{"compound": "the gas-phase reaction AlMe2Cl(NMe3) → AlMe2Cl + NMe3", "method": "a collision-limit estimate on ωB97M(2)//PBE0-D3(BJ)", "remark": "not checked against measurements", "log10 of the upper limit to the high-pressure-limit rate constant (s⁻¹) at 200 °C": 4.1, "log10 of the upper limit to the high-pressure-limit rate constant (s⁻¹) at 300 °C": 6.6, "log10 of the upper limit to the high-pressure-limit rate constant (s⁻¹) at 400 °C": 8.4}
{"compound": "amorphous phase of InGaZnO4 (3 K/ps quench)", "system": "Zn atom (neighbours O at 1.93, 1.94 and 1.97 Å; H at 1.69 Å; nearest metal Zn at 2.79 Å; 1.69 Å from the defect) at an O vacancy holding one H (charge +1; as H on metal; the missing O was bonded to 1 In, 1 Ga and 1 Zn; nearest metals In at 1.7 Å, Ga at 2.1 Å, Zn at 2.2 Å, Zn at 2.8 Å and Ga at 3.0 Å)", "method": "HSE06 ΔSCF on r2SCAN geometries", "remark": "not checked against measurements; a learned potential made the glass; without the cell's charged background, about 0.2 eV higher per unit of positive charge", "Zn 2p core-level binding energy shift relative to the Zn average in the defect-free film [eV]": 0.15}
{"compound": "gas-phase dissociative electron attachment e⁻ + SiF3(NEt2) → SiF3 + NEt2⁻", "method": "ωB97M-V//ωB97X-D3(BJ)", "remark": "not checked against measurements", "thermochemical onset at 0 K [eV]": 3.90}
{"compound": "diamond cubic Si", "space_group": "Fd-3m", "system": "interstitial Ca, in its lowest form at each charge", "method": "DFT-HSE06", "remark": "the spin is unsure", "CTL (+1/0) referenced to the valence band edge, cell volume changed hydrostatically by -1.5% [eV]": 1.107, "CTL (+1/0) referenced to the valence band edge, cell volume changed hydrostatically by +1.5% [eV]": 1.161}
{"compound": "bond scission in a free SiCl(SH) molecule to form SiCl and SH", "method": "r2SCAN-D4//ωB97X-D3(BJ)", "remark": "not checked against measurements", "bond dissociation energy at 0 K [eV]": 3.61}
{"compound": "interstitial H in amorphous In-Ga-Zn oxide (In:Ga:Zn = 1:1:2)", "system": "mean over sites", "method": "HISS + transition-state theory with r2SCAN prefactors", "remark": "a learned potential made the glass; not checked against measurements; in r2SCAN it would probably ionise first at some sites", "order of magnitude (log10) of the per-second rate of the lowest-barrier H hop among the metals at 100 °C, charge state -1": 1.5, "order of magnitude (log10) of the per-second rate of the lowest-barrier H hop among the metals at 250 °C, charge state -1": 4.9, "order of magnitude (log10) of the per-second rate of the lowest-barrier H hop among the metals at 400 °C, charge state -1": 6.7}
{"compound": "pristine Mo(110)", "system": "reaction Mo(C6H6)2 → C12H11Mo* + H* (by C-H scission) at a full inhibitor layer of bis(dimethylamino)dimethylsilane (bound by SiMe2(NMe2)2 → SiC6H17N2* + ½ H2; 2.0 per nm²), less one molecule per cell,, 1.54 nm² periodic slab model", "method": "r2SCAN+rVV10", "remark": "an unconfirmed saddle; its electronic state is in doubt; the inhibitors move aside, over an unknown barrier", "reacting C-H distance at the transition state [Å]": 1.47, "reacting H-Mo distance at the transition state [Å]": 1.81, "reacting C-Mo distance at the transition state [Å]": 2.26}
{"compound": "tetragonal (P42/nmc) HfO2 with La on 12.5% of the cation sites and compensating vacancies on 3.12% of the O sites", "system": "clamped to the polar phase's (001) plane at -2% biaxial strain, in its own lowest orientation, one quasi-random Hf28La4O62 cell", "method": "DFT-r2SCAN", "remark": "the same calculation in r2SCAN+rVV10 missed its lab check; the tetragonal cell is distorted, and is tetragonal only on average", "mean static k value at fixed strain": 29.9, "static relative permittivity perpendicular to the film (constant strain, fourfold axis normal to the film)": 20.5, "smallest principal static relative permittivity, strain-clamped": 20.4, "ε2^S (static, ε1^S ≤ ε2^S ≤ ε3^S, principal values)": 27.9, "greatest principal value of the static relative permittivity tensor at zero strain change": 41.4}